Calculated properties

O_i in amorphous InGaZnO4 with a low mass density of 5.24 g/cm³, at a site where it rests at charge 0 as a peroxide ion, with O bonded to Ga at 1.93 Å, In at 2.14 Å, and O bonded to In at 2.24 Å, Zn at 2.31 Å, In at 2.31 Å
functional: HSE
remark: a learned potential made the glass; not checked against measurements, and a related check on crystals missed; a single hole may be bound too weakly; one site in one model
E_c − ε(0/−1): 0.49 eV
E_c − ε(−1/−2): 1.03 eV
ε(0/−1) − E_v: 1.93 eV
ε(−1/−2) − E_v: 1.39 eV

Cl2 on the bare copper (111) surface, coverage 1.14 per nm², reacted: split into 2 × Cl (on Cu), 1 Cl-Cl bond opened
functional: vdW-DF2
remark: the same calculation in r2SCAN+rVV10 missed its lab check
ΔE_ads, reactive, from the gas phase (exothermic < 0): -3.54 eV

bond-breaking step that turns adsorbed CH3CH2CH3 into adsorbed CH3CH2CH2 plus hydrogen adatom on Hf/N-terminated HfN(100)
functional: harmonic transition-state theory on optB88-vdW//rev-vdW-DF2
remark: the same calculation in rev-vdW-DF2 missed its lab check on barriers; the program warned about an electronic state
log10 of the rate constant of the forward reaction in s⁻¹ at 200 °C: 0.2
log10 of the rate constant of the forward reaction in s⁻¹ at 300 °C: 2.2
log10 of the rate constant of the forward reaction in s⁻¹ at 400 °C: 3.7
lg(k_rev/s⁻¹) at 300 °C, site-normalised, unit coverages: -0.9
log10 of the reactive sticking coefficient at 300 °C: -9.4

trimethyl(pyrrolidino)silane adsorbed on Ru(0001), with a full layer of H in fcc hollows, coverage 0.99 per nm², intact
functional: r²SCAN+rVV10
deformation energy of the surface: 0.00 eV
deformation energy of the adsorbate: 0.04 eV
interaction energy (E_int) of the distorted fragments, adsorbate and surface: -0.82 eV
nonlocal correlation contribution to the adsorption energy (dispersion): -0.64 eV

MgO [Fm-3m], substitutional Cr on the Mg site (CrMg), charge +1, 3 unpaired electrons
functional: r²SCAN
off-centre shift of chromium relative to the lattice site: 0.00 Å

reaction Ti(CH2)(CH3)Cp2* → Ti(CH3)Cp2* + CH2* on Si-terminated C54-TiSi2(111)
functional: optB88-vdW//rev-vdW-DF2
remark: the same calculation in rev-vdW-DF2 missed its lab check
E_TS − E_IS, with the adsorbed reactant as initial state: 0.66 eV

Si(001)-(2×1):H with non-rebonded SB steps, reaction Si2H6(g) + H* → SiH3* + SiH4(g) (exchange with a surface group; the molecule's Si atom gives one of its own H atoms to the leaving group, and takes the surface's) at a surface Si atom at a step's edge, 4.73 nm² cell
functional: r²SCAN+rVV10
zero-point energy correction to the activation energy from the adsorbed state: -0.03 eV
zero-point correction to E_TS, with the separated reactants as the zero of energy: -0.01 eV
ZPE contribution to the adsorption energy of the precursor state before reaction: 0.02 eV
zero-point correction to ΔE_rxn, from the separated reactants to the separated products: 0.00 eV

N2O adsorbed on β-Si3N4(0001) with 6.0 NH2 and 6.0 NH per nm², coverage 0.67 per nm², intact
functional: r²SCAN+rVV10
deformation energy of the surface: 0.01 eV
deformation energy of the adsorbate: 0.00 eV
interaction energy (E_int) of the distorted fragments, adsorbate and surface: -0.27 eV
nonlocal correlation contribution to the adsorption energy (dispersion): -0.13 eV
ΔZPE of adsorption: 0.02 eV
highest normal-mode wavenumber of the adsorbate in the harmonic approximation: 2344 cm-1

ordered Hf0.5Zr0.5O2 [Pc], vacant Hf site neighboring a vacant O site (VHf–VO), polar orthorhombic phase, Hf and Zr in alternate (001) planes, charge -1, spin 1/2, on the O site with 2 Hf and 1 Zr at a mean 2.11 Å, about C1 symmetry, nucleus: O with 2 Hf at 2.06 to 2.13 Å, 1 O at 2.22 Å and 1 Zr at 2.23 Å, 2.22 Å from the atom with the most spin
functional: DD-PBE0 on HSE06 geometries
remark: this charge is never the stable one
¹⁷O Fermi contact term: -53.2 MHz
b(¹⁷O) in A∥ = a + 2b: -49.3 MHz
eQV_zz/h at the ¹⁷O nucleus: -4.22 MHz
spin density integrated over the atom's Voronoi cell: 0.300 electrons

gaseous GeCl2(NH2), name: amidodichlorogermanium
functional: binary-encounter-Bethe (BEB) theory on Hartree-Fock orbitals with an ωB97M-V threshold
remark: not checked against measurements
maximum total electron-impact ionization cross section: 11.6 Å²
incident electron energy at maximum ionization cross section: 70 eV

In(C10H8N2)(H2O)4³⁺ (aq), octahedral, singlet, ligand bound by 2 ring N; ligand, in any protonation state: 2,2′-bipyridine
functional: ωB97M-V/SMD//B3LYP-D4 with 12 explicit outer waters
total intrinsic atomic orbital (IAO) charge on the outer waters: 0.73 e

AlNi [Pm-3m], freestanding 0.74 nm thick membrane with (111) surface orientation, made, 9 atomic layers, both faces Al-terminated, with 7.1 F atoms/nm² adsorbed in an ordered layer on the top face, 300 K, current along [10-1], by projection on atomic spheres
functional: r²SCAN
fraction of the ballistic conductance carried by the adsorbed F atoms: 1.0 %
proportion of the total ballistic conductance G_bal in atomic plane 1 from the top (a plane of aluminum): 1.9 %
proportion of the total ballistic conductance G_bal in atomic plane 2 from the top (a plane of nickel): 18.5 %
proportion of the total ballistic conductance G_bal in atomic plane 3 from the top (a plane of aluminum): 2.3 %
proportion of the total ballistic conductance G_bal in atomic plane 4 from the top (a plane of nickel): 22.9 %
proportion of the total ballistic conductance G_bal in atomic plane 5 from the top (a plane of aluminum): 1.8 %

clean Mo(110), MoCl5 adsorbed on a full inhibitor layer of diethyl disulfide (bound by Et2S2 → 2 C2H5S*; 2.6 per nm²), less one molecule per cell,, 1.54 nm² cell
functional: r²SCAN+rVV10
remark: the inhibitors move aside, over an unknown barrier
shortest Cl–Mo distance between the molecule and the surface (Cl in the molecule, Mo in the surface): 2.45 Å
shortest Mo_mol···Mo_surf contact: 2.57 Å
vertical position of the precursor's Mo atom relative to the topmost non-hydrogen atom of the unperturbed layer, positive above: -1.7 Å
net Bader charge of the adsorbed molecule: -1.98 e

metal-insulator-metal stack (amorphous HfO2, TiN(001) electrodes, O excess of 5.2 atoms/nm²), Hf atom (bonded to 7 O at 2.05 to 2.40 Å; 2.5 Å from the defect's centre; 3.5 Å into the amorphous HfO2 from the electrode's outer plane) at an O vacancy (2.1 Å into the amorphous HfO2 from the electrode's outer plane) in a stack
functional: PBEsol ΔSCF on r²SCAN geometries
remark: atoms' shifts narrowly missed their lab check; one small model of the interface; the stack has a lower, rebuilt form; the shift's zero is unsure by a few tenths of an eV; the frozen core made Hf's shifts 21% too large in test molecules
ΔE_B(Hf 4f) relative to the mean E_B 3 to 5.5 Å from the metal in amorphous HfO2 without the defect: 0.49 eV
Hf 4f ΔBE, initial-state part (ref. mean line 3–5.5 Å from the metal in defect-free a-HfO2): 0.70 eV
final-state binding-energy shift ΔE_final of Hf 4f w.r.t. the site average in pristine a-HfO2 at a distance of 3 to 5.5 Å from the metal: -0.21 eV

α-quartz SiO2(0001) with 9.7 geminal OH groups per nm², etch step (*O)2Si(OH)2 + COF2(g) → (*O)2SiF(OH) + COF(OH)(g) (COF2 replacing OH), 1.44 nm² cell
functional: transition-state theory on ωB97M-V//r²SCAN+rVV10
remark: r2SCAN+rVV10 missed its lab check on barriers
log10 of the gas-surface reaction rate per open site in s⁻¹ at 1 Torr and 25 °C, gas phase as the initial state: -15.4
log10 of the gas-surface reaction rate per open site in s⁻¹ at 1 Torr and 250 °C, gas phase as the initial state: -8.8
log10 of the gas-surface reaction rate per open site in s⁻¹ at 1 Torr and 600 °C, gas phase as the initial state: -5.1
log10 of the surface reaction rate constant in s⁻¹ at 25 °C, from the adsorbed state: -9.5
log10 of the surface reaction rate constant in s⁻¹ at 250 °C, from the adsorbed state: -1.0
log10 of the surface reaction rate constant in s⁻¹ at 600 °C, from the adsorbed state: 3.5

[WO2(HPO4)(OH)2(H2O)]²⁻ + H3PO4 ⇌ [WO2(HPO4)(H2PO4)(OH)(H2O)]²⁻ + H2O in water, ligand, in any protonation state: phosphate
functional: r²SCAN-D4/SMD//B3LYP-D4 with 12 explicit outer waters
remark: not checked against measurements, and ωB97M-V/SMD's mean absolute error on binding constants is 1.8 log units
log K_eq at 25 °C: 1.6